Simulation summary

Crystal & Symmetry & System & Method & Remark & Result \\
\hline
α-quartz SiO2 & - & arsenic substituting for silicon adjacent to fluorine substituting for oxygen, charge +1, spin 1/2, about C1 symmetry, nucleus: O with 1 Si at 1.66 Å and 1 As at 1.72 Å, 1.72 Å from the atom with the most spin & r2SCAN on HSE06 geometries & this charge is never the stable one; in a test radical the isotropic part was over 25% off the all-electron value & isotropic part of the ¹⁷O hyperfine tensor -30.1 MHz; anisotropic part b of the ¹⁷O hyperfine interaction (A∥ = a_iso + 2b) -26.0 MHz \\
m-HfO2 & - & lanthanum substituting for hafnium, charge 0, spin 1/2, about C1 symmetry, nucleus: O with 1 O at 2.10 Å and 4 Hf at 2.19 to 2.46 Å, 2.1 Å from the atom with the most spin & r2SCAN on HSE06 geometries & in a test radical the isotropic part was over 25% off the all-electron value & isotropic part of the ¹⁷O hyperfine tensor -93.2 MHz; anisotropic part b of the ¹⁷O hyperfine interaction (A∥ = a_iso + 2b) -69.3 MHz \\
rutile SnO2 & - & nitrogen substituting for oxygen adjacent to an oxygen vacancy, charge +2, spin 1/2, about C2v symmetry, nucleus: O with 3 Sn at 2.06 to 2.08 Å, 2.99 Å from the atom with the most spin, mean of 4 alike & PBEsol on HSE06 geometries & - & isotropic part of the ¹⁷O hyperfine tensor -0.06 MHz; anisotropic part b of the ¹⁷O hyperfine interaction (A∥ = a_iso + 2b) -2.44 MHz; oxygen-17 quadrupole coupling constant (QCC) 6.11 MHz; site spin magnetisation (Voronoi-cell integration) 0.012 electrons \\
cubic In2O3 & - & magnesium substituting for indium, charge +1, spin 1, on the In site with 6 O at a mean 2.19 Å, about C1 symmetry, nucleus: O with 1 Mg at 2.06 Å and 2 In at 2.26 to 2.28 Å, 3.08 Å from the atom with the most spin & r2SCAN on HSE06 geometries & a lower, rearranged state exists; in a test radical the isotropic part was over 25% off the all-electron value & isotropic part of the ¹⁷O hyperfine tensor -40.4 MHz; anisotropic part b of the ¹⁷O hyperfine interaction (A∥ = a_iso + 2b) -45.7 MHz \\
InGaZnO4 & P2/m, monoclinic & lithium substituting for zinc adjacent to nitrogen substituting for oxygen, Ga and Zn ordered in rows, charge -1, spin 1/2, on the O site with 2 Ga and 2 Zn at a mean 2.03 Å, about Cs symmetry, nucleus: O with 1 Ga at 2.00 Å and 3 In at 2.19 to 2.21 Å, 2.79 Å from the atom with the most spin, mean of 2 alike & PBEsol on HSE06 geometries & - & isotropic part of the ¹⁷O hyperfine tensor -5.47 MHz; anisotropic part b of the ¹⁷O hyperfine interaction (A∥ = a_iso + 2b) -5.12 MHz; oxygen-17 quadrupole coupling constant (QCC) -1.02 MHz; site spin magnetisation (Voronoi-cell integration) 0.029 electrons \\
α-quartz GeO2 & - & oxygen vacancy adjacent to hydrogen at an interstitial site, charge 0, spin 1/2, about C1 symmetry, nucleus: O with 1 H at 0.98 Å and 2 Ge at 1.80 to 2.17 Å, 3.75 Å from the atom with the most spin & PBEsol on HSE06 geometries & this charge is never the stable one & isotropic part of the ¹⁷O hyperfine tensor -41.1 MHz; anisotropic part b of the ¹⁷O hyperfine interaction (A∥ = a_iso + 2b) -2.66 MHz; oxygen-17 quadrupole coupling constant (QCC) 7.96 MHz; site spin magnetisation (Voronoi-cell integration) 0.021 electrons \\
alpha-Al2O3 & R-3c & C on Al's site next to a vacancy of Al, charge +3, spin 5/2, about C1 symmetry, nucleus: O with 4 Al at 1.86 to 2.08 Å, 2.43 Å from the atom with the most spin & r2SCAN on HSE06 geometries & in a test radical the isotropic part was over 25% off the all-electron value & isotropic part of the ¹⁷O hyperfine tensor -6.31 MHz; anisotropic part b of the ¹⁷O hyperfine interaction (A∥ = a_iso + 2b) -6.02 MHz \\
MgO & - & oxygen self-interstitial, charge -1, spin 1/2, about D3d symmetry, nucleus: O with 3 Mg at 1.85 Å and 1 O at 1.88 Å, part of the defect and with the most spin, mean of 2 alike & r2SCAN on HSE06 geometries & this charge is never the stable one; in a test radical the isotropic part was over 25% off the all-electron value & isotropic part of the ¹⁷O hyperfine tensor -154 MHz; anisotropic part b of the ¹⁷O hyperfine interaction (A∥ = a_iso + 2b) -78.1 MHz \\
HfZrO4 & Pc & interstitial O next to interstitial O, polar orthorhombic phase, Hf and Zr in alternate (001) planes, charge +1, spin 1/2, about C1 symmetry, nucleus: O with 1 O at 1.43 Å, 2 Hf at 2.08 to 2.15 Å and 1 Zr at 2.74 Å, part of the defect, 3.2 Å from the atom with the most spin & r2SCAN on HSE06 geometries & this charge is never the stable one; in a test radical the isotropic part was over 25% off the all-electron value & isotropic part of the ¹⁷O hyperfine tensor -7.59 MHz; anisotropic part b of the ¹⁷O hyperfine interaction (A∥ = a_iso + 2b) -10.1 MHz \\
4H-SiC & - & oxygen at an interstitial site adjacent to oxygen at an interstitial site, 4H polytype, charge +1, spin 1/2, about Cs symmetry, nucleus: O with 1 C at 1.39 Å and 2 Si at 1.70 to 1.71 Å, part of the defect, 1.39 Å from the atom with the most spin & r2SCAN on HSE06 geometries & this charge is never the stable one; in a test radical the isotropic part was over 25% off the all-electron value & isotropic part of the ¹⁷O hyperfine tensor -24.3 MHz; anisotropic part b of the ¹⁷O hyperfine interaction (A∥ = a_iso + 2b) -5.69 MHz \\
anatase TiO2 & - & iron substituting for titanium, charge +1, spin 3/2, about D2d symmetry, nucleus: O with 1 Fe at 1.86 Å and 2 Ti at 2.01 to 2.02 Å, 1.86 Å from the atom with the most spin, mean of 4 alike & r2SCAN on HSE06 geometries & a lower, rearranged state exists; in a test radical the isotropic part was over 25% off the all-electron value & isotropic part of the ¹⁷O hyperfine tensor -5.80 MHz; anisotropic part b of the ¹⁷O hyperfine interaction (A∥ = a_iso + 2b) 4.29 MHz \\
β-Ga2O3 & - & magnesium substituting for gallium adjacent to an oxygen vacancy, charge 0, spin 1/2, on the O site with 3 Ga at a mean 1.91 Å and the Ga site with 6 O at a mean 2.00 Å, about C1 symmetry, nucleus: O with 3 Ga at 1.84 to 1.95 Å, 1.84 Å from the atom with the most spin & PBEsol on HSE06 geometries & this charge is never the stable one & isotropic part of the ¹⁷O hyperfine tensor -44.4 MHz; anisotropic part b of the ¹⁷O hyperfine interaction (A∥ = a_iso + 2b) -9.30 MHz; oxygen-17 quadrupole coupling constant (QCC) 6.63 MHz; site spin magnetisation (Voronoi-cell integration) 0.060 electrons \\